FeTaSe$_4$ (P$\bar{6}$m2) by rev-vdW-DF2 -> density of electronic states g(E) within roughly 0.2 eV on either side of the Fermi level 0.712 states/eV per atom, spin polarization near E$_F$ -16.42 %, max. atomic spin moment m$_s$ 1.568 μ_B
YCo$_2$Ge$_2$ (I4/mmm) by PBE -> density of electronic states g(E) within roughly 0.2 eV on either side of the Fermi level 0.655 states/eV per atom
NiSe, sheet, +1% biaxial strain in its plane by r2SCAN -> density of electronic states g(E) within roughly 0.2 eV on either side of the Fermi level 1.135 states/eV per atom
Co$_2$InSb (C2/m), -4.5% biaxial strain in the (100) plane by PBEsol -> density of electronic states g(E) within roughly 0.2 eV on either side of the Fermi level 1.089 states/eV per atom, strain-induced change in total energy 51.65 meV/atom, mean biaxial stress (tension positive) -10.26 GPa